Task: estimate the r2SCAN+U result for rhombohedral Lu4V3ReO14 (space group R-3m).
Answer: magnetic moment 0.3 μB/atom

Task: estimate the r²SCAN result for monoclinic Am2Mo3Si4 (space group P21/c).
Answer: calculated electronic band gap 0.0 eV